DFT results

Formula, Space group, Theory, Bulk modulus B [GPa]
CsLaTe2, R-3m, PET-OMat-S+D3(BJ) (machine-learned potential), 26
CoMo₅Ta₆, Immm, PBEsol, 244